At the PET-MAD-S 1.6 (machine-learned potential) level, ordered Cs0.5K0.5GaPb in P4mm (remark: doubtful: it relaxed to a cell whose proportions differ from the given one's by over 8%) shows an elastic stiffness constant C44 of 5.80 GPa, a Poisson's ratio νH in the Hill approximation of 0.302, a polycrystalline longitudinal sound velocity of 2.315 km/s, a speed of sound (shear waves, polycrystal) of 1.232 km/s and a Debye temperature (elastic) of 125.4 K.